Calculated properties

Compound; Case; Theory; Remark; Result
a 2-atom Ag cluster on TiN(111), with a full layer of NH in the places of the next N; lowest form found, unreacted with the surface; r2SCAN+rVV10; "this method missed its lab check; an idealized termination"; "Eb/n relative to isolated adatoms (positive = attractive) 0.71 eV; energy required to detach a single atom from the cluster onto the bare surface as an isolated adatom 1.42 eV; formation energy per atom with respect to bulk metal 1.79 eV; average binding energy per atom of the supported cluster, free-atom reference (positive = bound) 1.39 eV"
wurtzite GaN with Be on 12.5% of the cation sites and Sn on 12.5% of the cation sites; stress-free, one quasi-random Ga36Be6Sn6N48 cell, single domain; r2SCAN+rVV10; this method missed its lab check; "piezoelectric strain coefficient d33 3.3 pm/V; piezoelectric strain coefficient d31 -1.6 pm/V; piezoelectric strain coefficient d15 -3.2 pm/V; effective thin-film piezoelectric constant d33,f, clamped in plane, along c 2.45 pm/V"
clean (0001) facet of α-phase Al₂O₃; ordered monolayer of the phosphonic acid C6H6F9O3P (R-PO(OH)2 → RPO3H* + H*, R = 1H,1H,2H,2H-perfluorohexyl, H* on a surface anion), molecular coverage 3.41 nm⁻², 2 per periodic cell; optB88-vdW on rev-vdW-DF2 geometries; "this kind of calculation missed its lab check; such changes were mostly too negative; protons moved, so the layer isn't quite the equation's product; includes a rearrangement of the surface"; Φ_coated − Φ_uncoated (step in E_vac at zero band bending) 2.06 eV
Nd-doped tetragonal (P42/nmc) HfO₂ with Nd on 6.25% of cation sites and compensating vacancies on 1.56% of O sites; εxx = εyy = -2% referred to the polar phase's (111) plane, this phase's own lowest-energy orientation, one SQS realization, Hf₃₀Nd₂O₆₃; r2SCAN+rVV10; the tetragonal cell is distorted, and is tetragonal only on average; "mean qB(Nd) 2.21 e; mean qB(Hf) 2.73 e; mean qB(O) -1.37 e"